Computed values

Formula	Space group	Case	Method	Result
Al1 O4 W1	Cmmm	+1.5% biaxial strain in the (001) plane	r²SCAN	density of states within about 0.2 eV of the Fermi energy 0.169 states/eV per atom; strain energy 7.314 meV atom⁻¹; average in-plane stress (tensile positive) 7.701 GPa
Nb2Co2GaAs	I-42d	on the lattice of Nb2Co2GaSb	TM	calculated bandgap energy 0.75 eV
Al2 N1 P1	R3m	-0.8% biaxial strain in the (10-10) plane	r²SCAN+D3(BJ)	R at 589 nm 22.94 %; real part of the complex refractive index at 589 nm 2.836; extinction coefficient at 589 nm 0.084; real part of the complex refractive index at 193 nm 2.579; extinction coefficient at 193 nm 2.412
Ag2 Mg1 Se4 Te1	Imma	-	TM	density of states within about 0.4 eV of the Fermi energy 0.310 states/eV per atom